First-principles data

When the neutral Cu vacancy (V_Cu) (4-fold site) in CaCu2P2 (P4/nmm, No. 129) (supercell of 30 atoms) is calculated with r2SCAN-L, the DOS within ~0.4 eV of E_F is 0.353 states/eV per atom.

We ran r2SCAN on the neutral Cd vacancy (V_Cd) in ZrCd3 (Pm-3m, No. 221) (supercell of 32 atoms) and found that its mean outward NN displacement Δr around the defect is -0.027 Å and its maximum change in position of a host atom is 0.030 Å.

When a neutral Hg-on-S antisite (site 1 of 5) in CdHg3ZnS5 (Cm) (30-atom cell, from the pure elements) is calculated with r2SCAN+D3(BJ)-ATM, the defect formation energy is 4.23 eV.

When Mg4AgIn5 (P4/mmm, No. 123) is calculated with r2SCAN, the ΔE_f is -0.11 eV per atom.

We ran r2SCAN+SOC on ordered Hf0.75Ti0.25Ir3 (P4/mmm, No. 123) and found that its DOS within ~0.4 eV of E_F is 0.702 states/eV per atom.

We ran BLYP on the TaPt2Ni(100) surface (Pmmn, No. 59) (6.6 Å slab) and found that its work function φ is 4.43 eV.

We ran HSE06 on neutral Cu on the Zn site (Cu_Zn) in AuCu2Zn (P4/mmm, No. 123) (32-atom cell, μ_i = μ_i(pure element)) (remark: doubtful: it includes the strain energy of another functional's geometry) and found that its defect formation energy is 0.27 eV.

When HfTaN (P4/nmm, No. 129) is calculated with optB88-vdW, the DOS within ~0.4 eV of E_F is 0.463 states/eV per atom.

We ran AM05 on the neutral Zn vacancy (V_Zn) in Zn3Al2Te6 (R3, No. 146) (33-atom cell, μ_i = μ_i(pure element)) (remark: doubtful: it includes the strain energy of another functional's geometry) and found that its defect formation energy is 1.33 eV.

When the (110) surface of Mg5Ni (P4/mmm) (4.4 Å film) is calculated with PBEsol+DMFT, the computed E_g is 0.00 eV.

We ran PBEsol on the LuPtP(11-20) surface (P-6m2, No. 187) (8.1 Å slab) and found that its DOS within ~0.2 eV of E_F is 0.370 states/eV per atom.

We ran SG4 on Zr2TiC3 (I4/mmm, No. 139) and found that its DOS within ~0.4 eV of E_F is 0.157 states/eV per atom.